Calculated properties

Within RPBE//rev-vdW-DF2, the reaction Rh(EtCp)(cod)* → Rh(cyclo[CCH2CH2CHCHCH2CH2CH])(EtCp)* + H* on Rh(211) precovered with 1.1 (EtCp) per nm² (1.78 nm² cell, cod: 1,5-cyclooctadiene) (remark: an adsorbate's ring lies on the surface, and has nearly left its metal; DFT didn't follow the whole path; the reactant is unbound in this method, so this means little) is found to have an activation barrier from the adsorbed reactant of 1.57 eV.